Computed values

3R-zirconium(II) chloride; hybrid DFT (HSE06); theoretical smallest valence-to-conduction band separation at the same k-point: 2.04 eV
NbNi4Pd4Sn8Zr7 in Imm2; DFT (r2SCAN); mean atomic volume: 20 Å^3/atom
thortveitite-type scandium digermanate(111) surface; DFT (r2SCAN); surface energy σ: 1.1 J/m^2
Nb5S4(310) surface in I4/m; DFT (r2SCAN); E_vac − E_F: 3.8 eV
BiO9V3 in P21; hybrid DFT (HSE06); theoretical VBM–CBM gap: 3.8 eV
Co3IrZr2 in R-3m; DFT (r2SCAN); mass density: 10.27 g/cm3; formation energy with respect to competing phases: 36 meV/atom; cohesive energy: 5.88 eV atom⁻¹; density of states at the Fermi level: 0.70 per eV per atom
F9Nb3Sr in P-1; DFT (r2SCAN); shear modulus μ: 16 GPa; E: 39 GPa
xenotime YPO4 in I41/amd, (310) surface; DFT (r2SCAN); surface energy σ: 0.9 J/m^2
Bi3CsTi11 in P-3m1; r²SCAN+rVV10; mean specific surface energy of the Wulff polyhedron: 0.41 J/m^2; fractional area of the dominant set of symmetry-equivalent faces on the Wulff polyhedron: 81 %; Wulff shape flatness: 7.53; elongation of the equilibrium morphology: 1; particle sphericity from the Wulff construction: 0.51; energy of formation of a 5 nm nanocrystal: -0.038 eV atom⁻¹
AsCd11HLi18S39Sn9 in P1; DFT (r2SCAN); compression modulus: 37 GPa
As2Ca6Ga2Se5 in R-3m; r²SCAN+rVV10; mass density: 4.15 g/cm3; formation energy with respect to competing phases: 11 meV/atom; cohesive energy: 4.40 eV atom⁻¹
Al4Ca7Ge6 in Cmmm; DFT (PBEsol); compression modulus: 52 GPa
BiCaMg in I4/mmm; r²SCAN+rVV10; formation energy from the elements: -0.7 eV atom⁻¹
strontium dioxide (SrO2) in I4/mmm; r²SCAN, of the electrons alone, at long wavelengths; birefringence δ: 0.082; refractive index: 1.761
Fe3NiZr2 in P-43m; DFT (r2SCAN); average energy of a set of vacancies: 2.19 eV
B5Gd2(100) surface in P21/c; DFT (r2SCAN); surface energy σ: 1.9 J/m^2
BCuPb2S4(111) surface in I-4; DFT (r2SCAN) (remark: perhaps lowered by a distortion); surface energy σ: 0.2 J/m^2
Ba3Bi2O6 in I4/mmm; DFT (r2SCAN); mean atomic volume: 19 Å^3/atom
AlKS6Si2 in I4/mcm; r²SCAN+rVV10; mass density: 2.04 g/cm3; formation energy with respect to competing phases: 15 meV/atom; cohesive energy: 4.36 eV atom⁻¹
Cl2O3Si2 in I213; hybrid DFT (HSE06); theoretical VBM–CBM gap: 7.3 eV
GaTa4Te8 in R3m; DFT (r2SCAN) (remark: the magnetic order is undecided); maximum local magnetic moment: 0.27 μ_B; magnetisation μ_0M: 0.03 T
AsCoTi in P-62m; DFT (r2SCAN); net magnetic moment μ: 0.0 μ_B/atom
Al23B50 in P-1; DFT (r2SCAN); formation energy from the elements: -0.1 eV atom⁻¹
quadruple perovskite Cu3O12V4Y; DFT (r2SCAN); formation energy from the elements: -2.3 eV atom⁻¹
Ru2HfSi in Fm-3m; r²SCAN+rVV10; formation energy from the elements: -0.9 eV atom⁻¹
Ge2N4Si in R-3; hybrid DFT (HSE06); theoretical VBM–CBM gap: 4.5 eV
Ba4O12ScTaZr2 in I4/mmm; DFT (r2SCAN); mass density: 6.61 g/cm3; formation energy with respect to competing phases: 14 meV/atom; cohesive energy: 6.81 eV atom⁻¹
AlAsBr2I4 in P-1; r²SCAN+rVV10; mass density: 4.35 g/cm3; formation energy with respect to competing phases: 20 meV/atom; cohesive energy: 2.57 eV atom⁻¹
Fe2Mn4V5(101) surface in I4/mmm; DFT (r2SCAN); surface energy σ: 2.4 J/m^2
AlSiAsO6 in P42nm; hybrid DFT (HSE06); theoretical smallest valence-to-conduction band separation at the same k-point: 4.74 eV; theoretical E_g (with SOC): 4.74 eV
Cu3Cd2Al in P4132; DFT (r2SCAN); net magnetic moment μ: 0.0 μ_B/atom
ScRhTe in P63mc, (11-20) surface; DFT (r2SCAN); surface energy σ: 1.1 J/m^2